DFT results

r²SCAN gives a neutral As-on-Ga antisite defect (site 1 of 7) in Ga7As3Sb4 [P1, no. 1] (28-atom simulation cell) a mean outward shift of the defect site's first shell of neighbours of 0.125 Å and a largest shift of a host atom of 0.239 Å.